Na6PuO6 (space group R-3, rhombohedral) | r²SCAN+U | Pu local moment: 2.20 μ_B | O local moment: -0.09 μ_B